Calculations on the (10-11) face of Bi3ScSe6 (R-3, No. 148) with r2SCAN+rVV10 yield a surface energy per unit area of 0.42 J/m^2. With DFT-r2SCAN, we obtain for Fe8Si (C2/m, No. 12) a calculated band gap E_g of 0.00 eV. Calculations on Zn3Al2 (R-3m, No. 166) with DFT-r2SCAN yield a magnetic moment per atom of 0.00 Bohr magnetons per atom. Calculations on MnCoGa (I4mm, No. 107) with DFT-r2SCAN yield a degree of cancellation of the positive thermal expansivity contribution by negative-γ phonon modes at T = 300 K (r2SCAN meta-GGA) of 0.00 % and an orientationally averaged coefficient of linear thermal expansion α_L at 300 K from fully quasiharmonic r²SCAN calculations of 13.0 ×10⁻⁶ K⁻¹. Calculations on Fe3AlSi2 (P4/mmm) with DFT-r2SCAN yield a D_calc of 6.58 g/cm³, an E_hull (compound itself excluded from the hull) of 18 meV atom⁻¹, an E_coh of 4.76 eV/atom and a DOS(E_F) of 0.51 per eV per atom. Calculations on LaCrTeO6 (P-31c, No. 163) (temperature: 300) with Boltzmann equation in the hybrid HSE06 yield a mean relative phonon linewidth at 300 K (BTE, HSE06) of 0.88 % and a coherence (tunnelling) conductivity normalised to total κ_L at 300 K (HSE06 + BTE) of 3.42 %. Calculations on BaBi3 (Pm-3m) with r2SCAN+rVV10 yield a magnetic moment per atom of 0.00 Bohr magnetons per atom. Calculations on Y2Os5P2 (P4/mmm, No. 123) with DFT-PBEsol yield a calculated band gap E_g of 0.00 eV. Calculations on MgCdSi2P4 (I-4) with r2SCAN's bands fitted to HSE06's (with spin-orbit coupling) yield an E_g used (HSE06+SOC) of 2.12 eV. Calculations on the (102) face of NbNiAs2 (Pnma, No. 62) (ISPIN = 1) with DFT-r2SCAN yield a surface energy per unit area of 1.33 J/m^2. Calculations on Ca2(O2)F2 (C2/m) with evGW0 yield a calculated band gap E_g of 8.02 eV. With r2SCAN+rVV10, we obtain for ScSb3S6 (R-3, No. 148) a magnetic moment per atom of 0.00 Bohr magnetons per atom. Calculations on MoO(PO4) (Cc, No. 9) with r2SCAN+U (remark: without LO-TO splitting) yield an ω_max(Γ) of 1144 cm^-1. Calculations on Ag2CdSiS4 (I-42m, No. 121) with r2SCANh yield a clamped-ion dielectric permittivity ε(∞) of 5.48, a lowest optical phonon frequency at Γ of 38 cm^-1 and a highest Γ-point phonon frequency including LO–TO splitting of 543 cm^-1. Calculations on the (10-11) face of TbCu3S3 (R-3, No. 148) with DFT-r2SCAN yield a surface energy per unit area of 0.58 J/m^2. With r2SCANh, we obtain for Sc2TiO5 (Cmc21) a magnetic moment per atom of 0.00 Bohr magnetons per atom.